Calculated properties

According to HSEsol+SOC, IrRhZnAl (#216) has a V/N of 13.0 Å^3/atom.
According to r2SCAN+SOC, La₃C₂ (#164) has a V/N of 25.9 Å^3/atom.
At the r2SCAN+SOC level, Au₃Ag (#69) shows a V/N of 17.3 Å^3/atom.
According to r2SCAN+rVV10, In₂CdF₄ (#139) has a V/N of 16.2 Å^3/atom.